Simulation summary

monoclinic Sr₄Tl₂Ge₂BiAs (space group Pm, monoclinic) by WC (remark: doubtful: it includes the strain energy of another functional's geometry) => formation energy -0.63 eV/atom
Cd3SnTe4 (space group Pm-3m), +1.5% shear strain between [110] and [001] by PBEsol => average DOS within approximately ±0.2 eV of the Fermi level 0.209 states/eV per atom, elastic strain energy 0.361 meV/atom, tangential stress 0.294 GPa
orthorhombic V₂MoO₈ (space group Cmm2, orthorhombic), under biaxial strain of +2% in the (010) plane by GW (G0W0@r²SCAN) => calculated bandgap 2.13 eV
rhombohedral LiYTi₂O₆ (space group R3, rhombohedral), uniaxial strain ∥ [11-20]: +1% by r2SCAN (remark: doubtful) => orientationally averaged effective hole mass (harmonic average) 6.285 mₑ
tetragonal Mg₂Ge₅ZnO₈ (space group P4mm, tetragonal), at 1 GPa by rev-vdW-DF2 => median optical transition energy 5.042 eV
tetragonal SrCu₂Ga₂ (space group P4/nmm, tetragonal) by LDA => average DOS within approximately ±0.2 eV of the Fermi level 0.485 states/eV per atom
orthorhombic C₂H₆Cl₅TaTe (space group Cmc2₁, orthorhombic), at 1 GPa by HSE06+D3(BJ) => calculated bandgap 2.65 eV
tetragonal Hf₈Ru₃Zn (space group P4/mmm, tetragonal) by MACE-MPA-0 (machine-learned potential) => Hill-averaged shear modulus GH 58.21 GPa, Hill-averaged Young's modulus 154.6 GPa, elastic stiffness coefficient c11 247.7 GPa, elastic stiffness coefficient c12 94.28 GPa, elastic stiffness coefficient c13 112.1 GPa, elastic stiffness coefficient c33 215.9 GPa